{"compound": "BaTaO3", "space_group": "Pm-3m", "method": "r²SCAN", "density [g/cc]": 8.88, "formation energy with respect to competing phases [meV per atom]": 40, "cohesive energy [eV atom⁻¹]": 6.85, "DOS at E_F [per eV per atom]": 0.23}
{"compound": "Hf3N4", "space_group": "I4/mmm", "experimental value": "Hf3N4 (cubic (c-Hf3N4), I-43d): density 13.06 g/cm³", "method": "r²SCAN", "density [g/cc]": 11.11, "formation energy with respect to competing phases [meV per atom]": 215, "cohesive energy [eV atom⁻¹]": 7.12, "DOS at E_F [per eV per atom]": 0.17}
{"compound": "Pb3TiO6", "space_group": "C2/m", "method": "r²SCAN", "density [g/cc]": 9.40, "formation energy with respect to competing phases [meV per atom]": 66, "cohesive energy [eV atom⁻¹]": 4.78}
{"compound": "Er6Cu16Al7", "space_group": "Fm-3m", "method": "r²SCAN", "density [g/cc]": 8.14, "formation energy with respect to competing phases [meV per atom]": -10, "DOS at E_F [per eV per atom]": 0.45}
{"compound": "Ce2Ir12Si7", "space_group": "P-6", "method": "r²SCAN", "density [g/cc]": 14.54, "formation energy with respect to competing phases [meV per atom]": 8, "cohesive energy [eV atom⁻¹]": 6.89, "DOS at E_F [per eV per atom]": 0.25}
{"compound": "TiNb2", "space_group": "Cmcm", "system": "no spin", "method": "r²SCAN", "density [g/cc]": 7.33, "cohesive energy [eV atom⁻¹]": 5.79, "DOS at E_F [per eV per atom]": 1.354}
{"compound": "AgIn3As2Te2", "space_group": "P-4m2", "method": "r²SCAN+rVV10", "density [g/cc]": 5.79, "formation energy with respect to competing phases [meV per atom]": 10, "cohesive energy [eV atom⁻¹]": 3.10}
{"compound": "SmThPo6", "space_group": "Amm2", "method": "r²SCAN+D4", "density [g/cc]": 9.78, "formation energy with respect to competing phases [meV per atom]": -15, "DOS at E_F [per eV per atom]": 0.21}
{"compound": "Sc8C2N3", "space_group": "C2/m", "method": "r²SCAN", "density [g/cc]": 3.61, "formation energy with respect to competing phases [meV per atom]": 23, "cohesive energy [eV atom⁻¹]": 6.02, "DOS at E_F [per eV per atom]": 0.31}
{"compound": "Sc4TcGa", "space_group": "P21/m", "method": "r²SCAN", "density [g/cc]": 4.80, "formation energy with respect to competing phases [meV per atom]": -1, "cohesive energy [eV atom⁻¹]": 4.58, "DOS at E_F [per eV per atom]": 0.45}
{"compound": "AgSi2P3", "space_group": "Cc", "method": "r²SCAN+rVV10", "density [g/cc]": 3.70, "formation energy with respect to competing phases [meV per atom]": 8, "cohesive energy [eV atom⁻¹]": 4.05}
{"compound": "CuSi2P3", "space_group": "Cc", "method": "r²SCAN+rVV10", "density [g/cc]": 3.32, "formation energy with respect to competing phases [meV per atom]": -103, "cohesive energy [eV atom⁻¹]": 4.34}
{"compound": "GaZr3N2", "space_group": "P63/mmc", "method": "r²SCANh", "density [g/cc]": 7.03, "formation energy with respect to competing phases [meV per atom]": 72}
{"compound": "LaNiRuGe2", "space_group": "I-4m2", "method": "r²SCAN", "density [g/cc]": 8.15, "formation energy with respect to competing phases [meV per atom]": 43, "cohesive energy [eV atom⁻¹]": 5.20, "DOS at E_F [per eV per atom]": 0.47}
{"compound": "LaFeRhSi2", "space_group": "P4/nmm", "method": "r²SCAN", "density [g/cc]": 6.77, "formation energy with respect to competing phases [meV per atom]": 17, "cohesive energy [eV atom⁻¹]": 5.49, "DOS at E_F [per eV per atom]": 0.39}
{"compound": "Sr3Pt2Ga", "space_group": "Pnma", "method": "r²SCAN", "density [g/cc]": 7.02, "formation energy with respect to competing phases [meV per atom]": 20, "cohesive energy [eV atom⁻¹]": 4.07, "DOS at E_F [per eV per atom]": 0.54}